DFT results

the aqueous cleavage of the Sb-O bond of Sb(OH)2-OSb(OH)2 (a cluster model of the native oxide of a III-V compound of Sb) by F⁻ (3 further explicit waters, etchant at 1 mol/L, an alternative to the lowest path found, associative path) was studied in r2SCAN-D4/SMD//B3LYP-D4 (remark: this method missed its lab check; rough, as a constrained structure stands in for a saddle), where its Gibbs energy barrier at 25 °C (largest rise from the reactants or any minimum reached first) equals 49.4 kJ/mol.
Within r2SCAN-D4/SMD//B3LYP-D4, the aqueous Si-Si cleavage reaction between HF and the Si(OH)3-SiH3 cluster model of silicon (no further explicit waters, etchant at 1 mol/L, an alternative to the lowest path found, dissociative path) (remark: this method missed its lab check) is found to have a Gibbs energy barrier at 25 °C (largest rise from the reactants or any minimum reached first) of 154.5 kJ/mol.
the aqueous cleavage of the Si-N bond of Si(NH2)2-NH in the ring Si(NH2)2NH(SiH2NH) (a cluster model of silicon nitride) by water (3 further explicit waters, in pure water, an alternative to the lowest path found, associative path) was studied in LC-ωPBE-D3(BJ)/SMD//B3LYP-D4 (remark: this method missed its lab check; ωB97M-V's Si-N barriers are far below those from measured etch rates), where its Gibbs energy barrier at 25 °C (largest rise from the reactants or any minimum reached first) equals 66.2 kJ/mol.
H3PO4-mediated water attack that cleaves the Si–O bond of Si(CH3)(OH)2-OSi(OH)3 (a molecular model of a low-κ organosilicate) in aqueous solution (3 further explicit waters, etchant at 1 mol/L, direct path with no adduct) was studied in ωB97M-V/SMD//B3LYP-D4 (remark: this method missed its lab check), where its Gibbs energy barrier at 25 °C (largest rise from the reactants or any minimum reached first) equals 85.7 kJ/mol, its log10 of the Eyring rate per bond in s⁻¹ (25 °C, 1 mol/L of etchant) equals -2.2 and its log10 of the second-order Eyring rate constant per bond in L mol⁻¹ s⁻¹ (25 °C, dilute limit) equals -2.2.
Ga–N bond cleavage in Ga(OH)2(H2O)-NHGa(OH)2(H2O) (a cluster model of GaN) by HF2⁻ in aqueous solution (3 further explicit waters, etchant at 1 mol/L, a path on which the metal first binds the new group) was studied in r2SCAN-D4/SMD//B3LYP-D4 (remark: this method missed its lab check; the metal has fewer neighbors than in many solids, so may react far more easily than its film; the metal may hold too few waters; ωB97M-V's barriers on metals are below measured ones; forms with a further bridge, which can be much lower, were left out), where its Gibbs energy barrier at 25 °C (largest rise from the reactants or any minimum reached first) equals 58.6 kJ/mol and its log10 of the Eyring rate per bond in s⁻¹ (25 °C, 1 mol/L of etchant) equals 2.5.
Within ωB97M-V/C-PCM//B3LYP-D4, the aqueous cleavage of the Si-O bond of SiF3-OSO2OH (a cluster model of SiO2 in sulfuric acid) by acid hydrolysis with H3O⁺ (3 further explicit waters, etchant at 1 mol/L, associative path) (remark: this method missed its lab check; a lower path may exist; probably too high, as the hydronium must stay beside the bond) is found to have a Gibbs energy barrier at 25 °C (largest rise from the reactants or any minimum reached first) of 51.0 kJ/mol and a log10 of the Eyring rate per bond in s⁻¹ (25 °C, 1 mol/L of etchant) of 3.9.
Within ωB97M-V/C-PCM//B3LYP-D4, the aqueous cleavage of the As-O bond of As(OH)2-OAs(OH)2 (a cluster model of the native oxide of a III-V compound of As) by HCl (3 further explicit waters, etchant at 1 mol/L, its parts already together, direct path with no adduct) (remark: this method missed its lab check) is found to have a Gibbs energy barrier at 25 °C (largest rise from the reactants or any minimum reached first) of 49.1 kJ/mol and a log10 of the Eyring rate per bond in s⁻¹ (25 °C, 1 mol/L of preassociated etchant) of 4.2.
Ge(SiH3)2F–SiH3 + H2O (aqueous Ge–Si cleavage, SiGe cluster model) (3 further explicit waters, in pure water, associative path) was studied in r2SCAN-D4/SMD//B3LYP-D4 (remark: this method missed its lab check; ωB97M-V's barriers for Ge and SiGe are far above those from measured etch rates), where its Gibbs energy barrier at 25 °C (largest rise from the reactants or any minimum reached first) equals 154.5 kJ/mol and its log10 of the Eyring rate per bond in s⁻¹ (25 °C, in pure water) equals -14.3.
Within r2SCAN-D4/SMD//B3LYP-D4, Si–Ge bond cleavage in SiH2(OH)-Ge(GeH3)3 (a cluster model of SiGe) by OH⁻ in aqueous solution (3 further explicit waters, etchant at 1 mol/L, an alternative to the lowest path found, direct path with no adduct) (remark: this method missed its lab check; ωB97M-V's barriers for Ge and SiGe are far above those from measured etch rates) is found to have a Gibbs energy barrier at 25 °C (largest rise from the reactants or any minimum reached first) of 59.4 kJ/mol.
WO2(OH)–OWO2OH + H2O (aqueous W–O cleavage, WO3 cluster model) (3 further explicit waters, in pure water, hydrolysis) was studied in r2SCAN-D4/SMD//B3LYP-D4 (remark: this method missed its lab check; the metal has fewer neighbors than in many solids, so may react far more easily than its film; the metal may hold too few waters; ωB97M-V's barriers on metals are below measured ones; forms with a further bridge, which can be much lower, were left out), where its Gibbs energy barrier at 25 °C (largest rise from the reactants or any minimum reached first) equals 37.8 kJ/mol and its log10 of the Eyring rate per bond in s⁻¹ (25 °C, in pure water) equals 6.2.
Within r2SCAN-D4/SMD//B3LYP-D4, HF-induced Sn–O bond scission in Sn(OH)3-OSi(OH)3 (a cluster representing tin silicate) in water (3 further explicit waters, etchant at 1 mol/L, an alternative to the lowest path found, a path on which the metal first binds the new group) (remark: this method missed its lab check; the metal has fewer neighbors than in many solids, so may react far more easily than its film; the metal may hold too few waters; ωB97M-V's barriers on metals are below measured ones; forms with a further bridge, which can be much lower, were left out) is found to have a Gibbs energy barrier at 25 °C (largest rise from the reactants or any minimum reached first) of 48.1 kJ/mol.
Within ωB97M-V/C-PCM//B3LYP-D4, the aqueous etching reaction in which HF acts with H3PO4 to split the Si–N bond of Si(NH2)2(OH)-NHSiH3 (a model cluster for Si3N4) (3 further explicit waters, etchant at 1 mol/L, its parts already together, associative path) (remark: this method missed its lab check; the vibrations don't confirm a saddle; probably overstates the barrier, as another protonated group would leave first; ωB97M-V's Si-N barriers are far below those from measured etch rates) is found to have a Gibbs energy barrier at 25 °C (largest rise from the reactants or any minimum reached first, even off the path) of 81.0 kJ/mol and a log10 of the Eyring rate per bond in s⁻¹ (25 °C, 1 mol/L of preassociated etchant) of -1.4.
the aqueous cleavage of the Si-N bond of Si(NHSiH3)2(NH2)-NH2 (a cluster model of silicon nitride) by HF2⁻ (3 further explicit waters, etchant at 1 mol/L, associative path) was studied in DLPNO-CCSD(T)/CBS//B3LYP-D4 plus ωB97M-V/SMD solvation (remark: this method missed its lab check; ωB97M-V's Si-N barriers are far below those from measured etch rates), where its Gibbs energy barrier at 25 °C (largest rise from the reactants or any minimum reached first) equals 40.2 kJ/mol and its log10 of the Eyring rate per bond in s⁻¹ (25 °C, 1 mol/L of etchant) equals 5.7.
Within PBE0-D3(BJ)/SMD//B3LYP-D4, the reaction of aqueous OH⁻ with the arsenic-doped oxide model cluster SiF3-OAs(OH)2 that breaks the Si–O bond (3 further explicit waters, etchant at 1 mol/L, an alternative to the lowest path found, associative path) (remark: this method missed its lab check) is found to have a Gibbs energy barrier at 25 °C (largest rise from the reactants or any minimum reached first) of 57.3 kJ/mol.
Within r2SCAN-D4/SMD//B3LYP-D4, the aqueous cleavage of the Si-Si bond of SiH(OH)-SiH2 in the ring SiH(OH)(SiH2)4 (a cluster model of amorphous silicon) by F⁻ (3 further explicit waters, etchant at 1 mol/L, associative path) (remark: this method missed its lab check) is found to have a Gibbs energy barrier at 25 °C (largest rise from the reactants or any minimum reached first) of 38.2 kJ/mol and a log10 of the Eyring rate per bond in s⁻¹ (25 °C, 1 mol/L of etchant) of 6.1.
the aqueous-phase scission of the Si-O linkage by H3PO4 with H3O⁺ in the Si(CH3)3-OSiH3 cluster representing a low-κ organosilicate dielectric (3 further explicit waters, etchant at 1 mol/L, its parts already together, direct path with no adduct) was studied in LC-ωPBE-D3(BJ)/SMD//B3LYP-D4 (remark: this method missed its lab check), where its Gibbs energy barrier at 25 °C (largest rise from the reactants or any minimum reached first) equals 85.1 kJ/mol and its log10 of the Eyring rate per bond in s⁻¹ (25 °C, 1 mol/L of preassociated etchant) equals -2.1.
Within ωB97M-V/C-PCM//B3LYP-D4, the aqueous cleavage of the Ge-H bond of Ge(SiH3)3-H (a cluster model of SiGe) by HF (3 further explicit waters, etchant at 1 mol/L, direct path with no adduct) (remark: this method missed its lab check; ωB97M-V's barriers for Ge and SiGe are far above those from measured etch rates) is found to have a Gibbs energy barrier at 25 °C (largest rise from the reactants or any minimum reached first) of 166.5 kJ/mol and a log10 of the Eyring rate per bond in s⁻¹ (25 °C, 1 mol/L of etchant) of -16.4.
Within r2SCAN-D4/SMD//B3LYP-D4, Si–Ge bond oxidation by aqueous H2O2/NH3 in the SiH2(GeH3)-GeH3 cluster model of SiGe (3 further explicit waters, etchant at 1 mol/L, its parts already together, multistep oxidation) (remark: this method missed its lab check; ωB97M-V's barriers for Ge and SiGe are far above those from measured etch rates) is found to have a Gibbs energy barrier at 25 °C (largest rise from the reactants or any minimum reached first) of 55.4 kJ/mol and a log10 of the Eyring rate per bond in s⁻¹ (25 °C, 1 mol/L of preassociated etchant) of 3.1.
the aqueous cleavage of the Si-Ge bond of SiH2(GeH3)-GeH3 (a cluster model of SiGe) by water (helped by ethylenediamine) (3 further explicit waters, etchant at 1 mol/L, associative path) was studied in ωB97M-V/C-PCM//B3LYP-D4 (remark: this method missed its lab check; ωB97M-V's barriers for Ge and SiGe are far above those from measured etch rates), where its Gibbs energy barrier at 25 °C (largest rise from the reactants or any minimum reached first) equals 68.8 kJ/mol and its log10 of the Eyring rate per bond in s⁻¹ (25 °C, 1 mol/L of etchant) equals 0.7.
the wet-etch reaction in which liquid water breaks the Ge-Ge bond of germanium modeled as a GeH(GeH3)(OH)-GeH3 cluster (3 further explicit waters, in pure water, direct path with no adduct) was studied in r2SCAN-D4/SMD//B3LYP-D4 (remark: this method missed its lab check; ωB97M-V's barriers for Ge and SiGe are far above those from measured etch rates), where its Gibbs energy barrier at 25 °C (largest rise from the reactants or any minimum reached first) equals 136.6 kJ/mol and its log10 of the Eyring rate per bond in s⁻¹ (25 °C, in pure water) equals -11.1.
Within PBE0-D3(BJ)/SMD//B3LYP-D4, the aqueous cleavage of the Si-O bond of Si(OH)3-OAl(OH)3⁻ (a cluster model of a silicate of Al) by HF2⁻ (3 further explicit waters, etchant at 1 mol/L, associative path) (remark: this method missed its lab check; continuum solvation is poor at so high a charge; the metal has fewer neighbors than in many solids, so may react far more easily than its film; the metal may hold too few waters; forms with a further bridge, which can be much lower, were left out) is found to have a Gibbs energy barrier at 25 °C (largest rise from the reactants or any minimum reached first) of 61.2 kJ/mol and a log10 of the Eyring rate per bond in s⁻¹ (25 °C, 1 mol/L of etchant) of 2.1.
Ti-O bond breaking by acid hydrolysis (H3O⁺, aqueous) in the Ti(OH)2F-OTi(OH)3 cluster model of TiO2 (3 further explicit waters, etchant at 1 mol/L, hydrolysis) was studied in ωB97M-V/C-PCM//B3LYP-D4 (remark: this method missed its lab check; the metal has fewer neighbors than in many solids, so may react far more easily than its film; the metal may hold too few waters; ωB97M-V's barriers on metals are below measured ones; forms with a further bridge, which can be much lower, were left out), where its Gibbs energy barrier at 25 °C (largest rise from the reactants or any minimum reached first) equals 31.6 kJ/mol and its log10 of the Eyring rate per bond in s⁻¹ (25 °C, 1 mol/L of etchant) equals 7.3.
the aqueous cleavage of the Zn-O bond of Zn(OH)(H2O)2-OZn(OH)(H2O)2 (a cluster model of an oxide of In, Ga, Zn or Sn, such as IGZO or ITO) by HO2⁻ (keeping its O-O bond) (3 further explicit waters, etchant at 1 mol/L, a path on which the metal first binds the new group) was studied in ωB97M-V/SMD//B3LYP-D4 (remark: this method missed its lab check; the metal has fewer neighbors than in many solids, so may react far more easily than its film; the metal may hold too few waters; ωB97M-V's barriers on metals are below measured ones; forms with a further bridge, which can be much lower, were left out), where its Gibbs energy barrier at 25 °C (largest rise from the reactants or any minimum reached first) equals 23.6 kJ/mol and its log10 of the Eyring rate per bond in s⁻¹ (25 °C, 1 mol/L of etchant) equals 8.7.
Within LC-ωPBE-D3(BJ)/SMD//B3LYP-D4, the aqueous cleavage of the Si-Si bond of SiH2(OH)-SiH2BH3⁻ (a cluster model of boron-doped silicon) by water (3 further explicit waters, in pure water, an alternative to the lowest path found, associative path) (remark: this method missed its lab check) is found to have a Gibbs energy barrier at 25 °C (largest rise from the reactants or any minimum reached first) of 189.8 kJ/mol.